α-cristobalite SiO2(101) surface with a coverage of 4.9 F/nm², etch step (*O)2SiF2 + CF3(g) → (*O)SiF2• + *OCF3 (CF3• breaking the Si-O back bond, from the O side; once the site has reacted with 1 HF), cell area 1.63 nm²
functional: r2SCAN+rVV10
remark: other bonds change too; charges from the smooth valence density
total Bader charge of the atoms that came from the gas (at the transition state): -0.16 e

ML MoS2 with 1/16 of its upper-layer S sites vacant, etch step ClF3(g) → ClF2 (near the surface, with no covalent bond to it) + F (on 3 Mo), where the ClF2 is held as an anion (ClF3 breaking its Cl-F bond), cell area 1.40 nm²
functional: r2SCAN+rVV10
remark: charges from the smooth valence density
total Bader charge of the atoms that came from the gas (with the products adsorbed): -1.51 e